{"formula": "Al₂Cl₂SSe", "sg": "Pm, No. 6", "case": "uniaxial strain ε = -2.4% along [010]", "xc": "MN12-SX", "electron effective mass m* [m_e]": 0.51}
{"formula": "C₄H₈N₂O₂Se", "sg": "P1̄, No. 2", "case": "-0.5% equibiaxial strain in (010)", "xc": "PBEsol+D3(BJ)", "remark": "doubtful", "electron effective mass m* [m_e]": 4.32}
{"formula": "CaMoMnP2", "sg": "I-4m2", "xc": "PET-OMat-S (machine-learned potential)", "remark": "without LO-TO splitting", "top zone-centre optical mode [cm^-1]": 371}
{"formula": "CoTa", "sg": "Cmcm, No. 63", "xc": "MACE-MPA-0 (machine-learned potential)", "bulk elastic modulus [GPa]": 230}
{"formula": "HgPbS₂", "sg": "P2₁/m, No. 11", "xc": "HSEsol", "calculated E_g^dir [eV]": 1.356, "directional harmonic mean hole mass ⟨1/m_h*⟩⁻¹ [m_e]": 0.748}
{"formula": "AlGaNa₂SSe₃", "sg": "P1, No. 1", "xc": "MS2", "remark": "doubtful: it includes the strain energy of another functional's geometry", "enthalpy of formation [eV atom⁻¹]": -1.1}
{"formula": "B₂NSb", "case": "two-dimensional crystal, +2.25% in-plane biaxial strain", "xc": "LAK", "ionization potential (IP) [eV]": 4.7}
{"formula": "C₂H₅SbO₂", "sg": "P1, No. 1", "case": "under 4 GPa", "xc": "optPBE-vdW", "volume [Å3/atom]": 10}